{"compound": "Pd6Au5Ge", "space_group": "No. 71", "method": "r2SCAN", "mass per unit volume [g/cm3]": 14.63, "energy relative to the most stable decomposition products [meV atom⁻¹]": -1, "cohesive energy [eV/atom]": 4.02, "total DOS at the Fermi energy [per eV per atom]": 0.25}
{"compound": "Mg8Pd", "space_group": "No. 139", "method": "r2SCAN", "mass per unit volume [g/cm3]": 2.70, "energy relative to the most stable decomposition products [meV atom⁻¹]": 47, "cohesive energy [eV/atom]": 2.12, "total DOS at the Fermi energy [per eV per atom]": 0.30}
{"compound": "AgAl(SO4)2", "space_group": "No. 12", "method": "r2SCAN+rVV10", "mass per unit volume [g/cm3]": 3.87, "energy relative to the most stable decomposition products [meV atom⁻¹]": 2, "cohesive energy [eV/atom]": 4.74}
{"compound": "Fe3ZnB2", "space_group": "No. 12", "method": "r2SCAN", "mass per unit volume [g/cm3]": 7.31, "energy relative to the most stable decomposition products [meV atom⁻¹]": 42, "cohesive energy [eV/atom]": 4.81, "total DOS at the Fermi energy [per eV per atom]": 0.42}